Calculated properties

PET-MAD-S 1.6 (machine-learned potential) predicts that Ti2CSi [P63/mmc] (+1% biaxial strain in the (0001) plane) (remark: without LO-TO splitting) has a maximum zone-center phonon frequency (no LO-TO splitting) of 584 cm⁻¹.
LDA predicts that pyrite-type MgO$_{2}$ has a cell volume per atom of 9.1 Å³/atom.